DFT results

* thermal ALD of Ru on Ru(0001) from Ru(dmpd)2, then O2, then CH3OH, doses: 10 Pa for 2 s then 100 Pa for 10 s then 100 Pa for 10 s, with 5 s purges, dmpd: 2,4-dimethylpentadienyl: a mean-field microkinetic model on r2SCAN+rVV10//rev-vdW-DF2 (worse than guessing on published processes) (remark: this model missed its lab check; the model has no sink for the precursor's carbon, so any that stays limits growth; self-limited growth) net Ru growth per cycle (300 °C) 1.3 atoms/nm², net Ru growth per cycle (400 °C) 0.80 atoms/nm²